Simulation summary

amorphous gallium-zinc oxide (1:1 Ga:Zn), O atom (bonded to 4 Zn; 2.71 Å from the defect) at interstitial H (charge -1; as H on metal; nearest metals Zn at 1.7 Å, Ga at 1.8 Å, Zn at 3.1 Å, Zn at 3.2 Å and Ga at 3.2 Å) by r²SCAN (remark: not checked against measurements; a learned potential made the glass; usually not the lowest form at this charge; without the cell's charged background, about 0.2 eV higher per unit of positive charge; with the core hole its sign may differ) => ΔEB(O 1s, initial state) with respect to the pristine-film O average -0.19 eV, change in the atom's initial-state O 1s binding energy on introducing the defect -0.33 eV
(0001) face of beta-Si3N4 bearing 6.0 NH2 and 6.0 NH species per square nanometre, C atom (in a molecule with no bond to the surface; bonded to 2 H, N and C) of intact adsorbed (3-aminopropyl)triethoxysilane, coverage 0.67 per nm² by r²SCAN ΔSCF on r²SCAN+rVV10 geometries (remark: not checked against measurements) => core-level C 1s binding-energy shift (relative to C bonded to 2 H, N and C in gaseous APTES) -0.97 eV, initial-state part of the C 1s shift (relative to C bonded to 2 H, N and C in gaseous APTES) -0.07 eV, final-state (screening) part of the C 1s shift (relative to C bonded to 2 H, N and C in gaseous APTES) -0.90 eV